Q: What does AM05 give for tetragonal Ag3 Ge1 Y1 (P4mm, #99)?
A: The atomic volume is 19.8 Å³ per atom.

Q: What does DFT-HSE06 give for triclinic As1 Cl3 F1 Rb1 (P1, #1)?
A: The atomic volume is 32.2 Å³ per atom.